First-principles data

According to PET-MAD-S 1.6 (machine-learned potential), Sb substituting for Nb in NbPt2 [Immm] (1 in 9) has a substitution energy of 1.9 eV.